First-principles data

Pb2SnSe2Te [P-3m1] (+1.5% biaxial strain in the (10-10) plane) was studied in TM, where its cell volume per atom equals 30.0 Å³/atom.

Within GGA-PBEsol, RbIBr₂ (rubidium dibromoiodide) [R-3m] (at the lattice parameters of KIBr₂) is found to have a lowest zone-centre optic mode frequency (negative when imaginary) of 59.43 1/cm, an average high-frequency dielectric constant of 3.060, a n_∞ (orientational average) of 1.749 and a birefringence Δn (n_e − n_o) of 0.645.